## ordered Ta1.5Nb0.5O5 in Pm, biaxial ε∥ = -1%, (001) plane
GGA-PBE results
calculated bandgap energy: 1.88 eV

## rutile titanium dioxide in P42/mnm
HSEsol results
calculated bandgap energy: 3.36 eV
experiment: band gap 3.0 eV (rutile, bulk)

## β-zinc pyrophosphate
HSE06@PBE results
calculated bandgap energy: 5.59 eV

## CsRbPtI6 in F-43m
HSE06@PBE results
calculated bandgap energy: 1.20 eV

## inverse perovskite Ba3PbO
B3LYP results
calculated bandgap energy: 0.48 eV

## NaMgAs in P4/nmm
HSE results
calculated bandgap energy: 1.79 eV

## PdCoSi4 in R-3m
GGA-PBEsol results
calculated bandgap energy: 0.00 eV

## WMo3S3Se5 in P3m1, +1.5% shear deformation between [0001] and [1-100]
GGA-PBE results
calculated bandgap energy: 0.29 eV